Simulation summary

When a Si atom (in SiH; bonded to H, and to 3 Rh of the surface) of reacted SiH2I2 (split into SiH (on Rh), H (on Rh) and 2 × I (on Rh)) on clean Rh(111) (adsorbed at a surface density of 1.01 × 10¹⁴ per cm²) is calculated with r2SCAN ΔSCF on r2SCAN+rVV10 geometries (remark: its lab check passed, but had no case like this; other products may be lower), the binding energy Eb of the silicon 2p3/2 level with respect to the Fermi energy after calibration to one experimental line is 99.04 eV.
We ran PBEsol ΔSCF on r2SCAN+rVV10 geometries on a Si atom (bonded to H and 3 C) of intact adsorbed SiHMe3 on surface of dried amorphous SiO2, with exposed Si atoms under strain and 1.4 free OH per square nanometre (adsorbed at a surface density of 0.69 × 10¹⁴ per cm²) (remark: its lab check passed, but had no case like this; one small patch, and a learned potential made the glass; the surface is metastable, as it has a lower form; at best metastable, as a reacted form is lower) and found that its Si 2p3/2 core-electron binding energy (CEBE) from the adsorbate-free substrate's vacuum level on a scale anchored to one measured line is 107.00 eV and its EB(Si 2p3/2) − EB(substrate Si 2p3/2) is -1.57 eV.
When a surface Si atom (bonded to H and 3 Si; 0.2 Å below the adsorbate-free surface's top heavy atom) beside reacted HBr (split into Br (on Si) and H (on Si)) on adsorbate-free Si(100) with buckled Si-Si dimers in a p(2×2) arrangement (adsorbed at a surface density of 0.85 × 10¹⁴ per cm²) is calculated with HSE06 ΔSCF on r2SCAN+rVV10 geometries (remark: its lab check passed, but had no case like this; other products may be lower), the Si 2p3/2 core-electron binding energy (CEBE) from the adsorbate-free substrate's vacuum level on a scale anchored to one measured line is 104.65 eV and the EB(Si 2p3/2) − EB(substrate Si 2p3/2) is 0.36 eV.
We ran RPBE ΔSCF on r2SCAN+rVV10 geometries on a surface Si atom (bonded to 4 Ni and Si, and to Cl of the adsorbate; 0.1 Å above the adsorbate-free surface's top heavy atom) beside reacted SiH3Cl (split into SiH3 (on Ni and Si) and Cl (on Si)) on NiSi(010) (clean surface, Pnma indexing, b = shortest axis) (adsorbed at a surface density of 0.89 × 10¹⁴ per cm²) (remark: its lab check passed, but had no case like this; the thin slab distorts; the surface is metastable, as it has a lower form; other products may be lower) and found that its binding energy Eb of the silicon 2p3/2 level with respect to the Fermi energy after calibration to one experimental line is 99.92 eV and its EB(Si 2p3/2) − EB(substrate Si 2p3/2) is 0.25 eV.
When a surface Si atom (bonded to 3 N, and to F of the adsorbate; 1.5 Å below the adsorbate-free surface's top heavy atom) beside reacted MoF6 (split into F5H2MoN (with NH2 from the slab, with no bond to the surface) and F (on Si)) on (0001) surface of β-Si3N4 with NH2 and NH coverages of 6.0 and 6.0 nm⁻² (adsorbed at a surface density of 0.67 × 10¹⁴ per cm²) is calculated with PBEsol ΔSCF on r2SCAN+rVV10 geometries (remark: its lab check passed, but had no case like this; other products may be lower), the Si 2p3/2 core-electron binding energy (CEBE) from the adsorbate-free substrate's vacuum level on a scale anchored to one measured line is 105.13 eV and the EB(Si 2p3/2) − EB(substrate Si 2p3/2) is 0.58 eV.
When a Si atom (in C2H6NSi; bonded to N, and to 3 Ru of the surface) of reacted SiH3(NMe2) (split into C2H6NSi (on Ru) and 3 × H (on Ru)) on clean Ru(0001) (adsorbed at a surface density of 0.99 × 10¹⁴ per cm²) is calculated with PBEsol ΔSCF on r2SCAN+rVV10 geometries (remark: its lab check passed, but had no case like this; other products may be lower), the binding energy Eb of the silicon 2p3/2 level with respect to the Fermi energy after calibration to one experimental line is 99.65 eV.
We ran RPBE ΔSCF on r2SCAN+rVV10 geometries on a Si atom (bonded to 3 H and N; Si-N 1.75 Å) of intact adsorbed trisilylamine on Mo(110), with half a layer of O in threefold hollows (2×1) (coverage 0.89 per nm²) (remark: its lab check passed, but had no case like this; at best metastable, as a reacted form is lower) and found that its binding energy Eb of the silicon 2p3/2 level with respect to the Fermi energy after calibration to one experimental line is 101.29 eV.
We ran PBEsol ΔSCF on r2SCAN+rVV10 geometries on a surface Si atom (bonded to 2 Co and Si, and to F and C of the adsorbate; 0.6 Å above the adsorbate-free surface's top heavy atom) beside reacted CF2 (split into CF (on Co and Si) and F (on Si)) on Si-terminated bare CoSi2(111) surface (outermost trilayer Si-Co-Si) (adsorbed at a surface density of 0.91 × 10¹⁴ per cm²) (remark: its lab check passed, but had no case like this; other products may be lower) and found that its binding energy Eb of the silicon 2p3/2 level with respect to the Fermi energy after calibration to one experimental line is 100.12 eV and its EB(Si 2p3/2) − EB(substrate Si 2p3/2) is 0.54 eV.
When a Si atom (in H5NSi3; bonded to H and N, and to 3 Co of the surface) of reacted trisilylamine (split into H8NSi3 (on Co) and H (on Co)) on clean Co(0001) (adsorbed at a surface density of 1.19 × 10¹⁴ per cm²) is calculated with PBEsol ΔSCF on r2SCAN+rVV10 geometries (remark: its lab check passed, but had no case like this; other products may be lower), the binding energy Eb of the silicon 2p3/2 level with respect to the Fermi energy after calibration to one experimental line is 100.39 eV.
When a Si atom (bonded to 3 H and Cl, and to 2 Cu of the surface) of intact adsorbed SiH3Cl on clean Cu(111) (adsorbed at a surface density of 1.14 × 10¹⁴ per cm²) is calculated with PBEsol ΔSCF on r2SCAN+rVV10 geometries (remark: its lab check passed, but had no case like this; at best metastable, as a reacted form is lower), the binding energy Eb of the silicon 2p3/2 level with respect to the Fermi energy after calibration to one experimental line is 100.77 eV.
We ran r2SCAN ΔSCF on r2SCAN+rVV10 geometries on a Si atom (bonded to 4 Cl, and to N of the surface) of intact adsorbed SiCl4 on pristine TiN(100) (adsorbed at a surface density of 0.86 × 10¹⁴ per cm²) (remark: its lab check passed, but had no case like this; at best metastable, as a reacted form is lower) and found that its binding energy Eb of the silicon 2p3/2 level with respect to the Fermi energy after calibration to one experimental line is 101.97 eV.
We ran RPBE ΔSCF on r2SCAN+rVV10 geometries on a Si atom (bonded to 2 Cl, and to 2 Ni of the surface) of intact adsorbed SiH2Cl2 on pristine NiAl(110) (adsorbed at a surface density of 1.08 × 10¹⁴ per cm²) (remark: its lab check passed, but had no case like this; partly dissociated, with a bond stretched by over 18%) and found that its binding energy Eb of the silicon 2p3/2 level with respect to the Fermi energy after calibration to one experimental line is 101.40 eV.
We ran RPBE ΔSCF on r2SCAN+rVV10 geometries on the clean C54 TiSi2(001) surface (remark: its lab check passed, but had no case like this; the thin slab distorts; the surface is metastable, as it has a lower form) and found that its bulk Si 2p3/2 BE (interior line, vs. EF, calibrated to one measured peak) is 99.08 eV.
We ran r2SCAN ΔSCF on r2SCAN+rVV10 geometries on a Si atom (in SiH; bonded to H, and to 2 Ru of the surface) of reacted SiH2I2 (split into SiH (on Ru), H (on Ru), I (on Ru) and I (on Al and Ru)) on pristine RuAl(110) (adsorbed at a surface density of 1.00 × 10¹⁴ per cm²) (remark: its lab check passed, but had no case like this; other products may be lower) and found that its binding energy Eb of the silicon 2p3/2 level with respect to the Fermi energy after calibration to one experimental line is 99.27 eV.
We ran HSE06 ΔSCF on r2SCAN+rVV10 geometries on a surface Si atom (bonded to O and 3 C; 1.6 Å below the surface's top heavy atom; one of 12 alike) of OH-terminated 4H-SiC(0001) (one OH per surface Si atom) (remark: an idealized termination) and found that its Si 2p3/2 BE (vs. E_vac, one-point calibration to experiment) is 105.81 eV and its EB(Si 2p3/2) − EB(substrate Si 2p3/2) is 0.35 eV.
We ran PBEsol ΔSCF on r2SCAN+rVV10 geometries on a Si atom (in Cl5Si2; bonded to 3 Cl and Si) of reacted Si2Cl6 (split into Cl5Si2 (on O and Zn) and Cl (on Ga)) on bare, unpassivated amorphous InGaZnO4 (adsorbed at a surface density of 0.86 × 10¹⁴ per cm²) (remark: its lab check passed, but had no case like this; one small patch, and a learned potential made the glass; other products may be lower) and found that its Si 2p3/2 core-electron binding energy (CEBE) from the adsorbate-free substrate's vacuum level on a scale anchored to one measured line is 108.65 eV.